Simulation summary

With r²SCAN+rVV10 with HSE06 band edges, we obtain for a vertical MgI2/In2Se3-oct heterostructure of monolayers a ΔEc (MgI2 relative to In2Se3-oct) of 2.87 eV.